Computed values

When Al(CH3)2Cl adsorbate on NiAl(100), Al-terminated is calculated with rev-vdW-DF2 (remark: this method missed its lab check), the adsorption energy (negative values indicate binding) is -1.97 eV and the formation energy relative to Al(s), CH4(g), HCl(g) and H2(g) is -1.83 eV.

We ran LAK with a full core hole on r²SCAN geometries on an O atom (of a hydroxyl; neighbours Ga at 1.87 Å (which has 4 O), Ga at 1.94 Å (5 O); H at 0.990 Å; 0.99 Å from the defect) at interstitial H (charge +1; as a hydroxyl; nearest metals Zn at 2.3 Å, Ga at 2.4 Å, Zn at 2.5 Å, Ga at 2.6 Å and Zn at 3.1 Å) in amorphous In-Ga-Zn oxide (In:Ga:Zn = 1:1:4) (1 eV broadening, energy scale calibrated to ZnO's measured peak) (remark: not checked against measurements; a learned potential made the glass; includes a lasting rearrangement of the glass) and found that its O K-edge σ_abs at peak 1 of 2 is 1.04 Mb and its O K-edge XAS peak cross-section (peak 2 of 2) is 1.25 Mb.